Pd₉NiMn₂ (P4/mmm, No. 123) by r2SCAN => average atomic basin volume of manganese from Bader analysis 10.8 Å3, average atomic basin volume of nickel from Bader analysis 11.2 Å3, average atomic basin volume of palladium from Bader analysis 15.8 Å3